## ScAl [Pm-3m], dissolved Zr, rich limits set by the pure elements or spontaneous vacancies, ignoring other compounds
PBEsol on r²SCAN geometries results
remark: the same calculation in r2SCAN missed its lab check; this route is in doubt
activation energy for Sc-vacancy-mediated diffusion at equilibrium under Sc-rich conditions, referenced to the most stable site: 3.39 eV
equilibrium activation energy Q for diffusion via Sc vacancies in the Al-rich limit, measured from its lowest-energy site: 1.99 eV